First-principles data

Li2YSiN3 [C2/m] | r²SCAN | theoretical density 3.39 g/cc | decomposition energy (negative if stable) 164 meV per atom | cohesive energy (E_coh) 4.95 eV atom⁻¹
Sr3Ca3IrPt2 [P-6] | r²SCAN | theoretical density 6.48 g/cc | decomposition energy (negative if stable) 40 meV per atom | cohesive energy (E_coh) 3.94 eV atom⁻¹ | density of states at the Fermi level 0.34 per eV per atom
LaOs4B4 [P4_2/n] | r²SCAN | theoretical density 13.47 g/cc | decomposition energy (negative if stable) -32 meV per atom | cohesive energy (E_coh) 7.23 eV atom⁻¹ | density of states at the Fermi level 0.68 per eV per atom
NdNiSb [P4/nmm] | r²SCAN | theoretical density 7.99 g/cc | decomposition energy (negative if stable) 96 meV per atom | density of states at the Fermi level 0.40 per eV per atom
LuAcPt [P4/nmm] | r²SCAN+rVV10 | theoretical density 11.95 g/cc | cohesive energy (E_coh) 5.78 eV atom⁻¹ | density of states at the Fermi level 0.942 per eV per atom
Zr4Pd12H [P3m1], spin-paired calculation | r²SCAN | theoretical density 10.53 g/cc | cohesive energy (E_coh) 5.14 eV atom⁻¹ | density of states at the Fermi level 0.206 per eV per atom
NaAl2F7 [Imma] | r²SCAN | theoretical density 2.90 g/cc | decomposition energy (negative if stable) 16 meV per atom | cohesive energy (E_coh) 5.14 eV atom⁻¹
YScS3 [Pnma] | r²SCAN | theoretical density 3.59 g/cc | decomposition energy (negative if stable) 11 meV per atom | cohesive energy (E_coh) 5.70 eV atom⁻¹; vs experiment: YScS3 (orthorhombic, Pna21): density = 3.63 g/cm³ (single crystal, X-ray density)